Sr4SnTe5 (space group I4/mmm), +1.5% uniaxial deformation along [001], cell otherwise fixed by MACE-MPA-0 (machine-learned potential) → energy relative to the unstrained cell 2.110 meV/atom, uniaxial stress, positive in tension 1.183 GPa
anatase (TiO2), (100) biaxial strain, ε = +1% by PET-MAD-S 1.6 (machine-learned potential) → energy relative to the unstrained cell 1.855 meV/atom, mean in-plane stress, positive in tension 2.598 GPa
HgMgSe2 (space group Pmc21), +1.2% biaxial strain in the (001) plane by r²SCAN → energy relative to the unstrained cell 2.030 meV/atom, mean in-plane stress, positive in tension 0.962 GPa
anatase-type ZrO2 (space group I4_1/amd), (110) biaxial strain, ε∥ = +2.4%, ε⊥ = 0 by MS-B86bl → energy relative to the unstrained cell 17.46 meV/atom, mean in-plane stress, positive in tension 8.073 GPa
Lu2O2Te (space group P-3m1), (10-10) biaxial strain, ε = +1% by r²SCAN → energy relative to the unstrained cell 2.400 meV/atom, mean in-plane stress, positive in tension 2.124 GPa
ScZn2SbO6 (space group R3), +3.6% uniaxial deformation along [0001], cell otherwise fixed by MACE-MPA-0 (machine-learned potential) → energy relative to the unstrained cell 9.034 meV/atom, uniaxial stress, positive in tension 5.788 GPa
zinc-blende InSb (space group F-43m), -1.2% uniaxial strain along [001] by WC → energy relative to the unstrained cell 0.512 meV/atom, uniaxial stress, positive in tension -0.383 GPa
InAl2N3 (space group Imm2), (010) biaxial strain, ε = +0.5% by PBEsol → energy relative to the unstrained cell 0.593 meV/atom, mean in-plane stress, positive in tension 1.813 GPa